According to isotropic Eliashberg theory in PBEsol, trigonal Ba₃SrSi₈ (barium strontium silicide) (P-3m1) has an isotropic Eliashberg T_c of 0.0 K.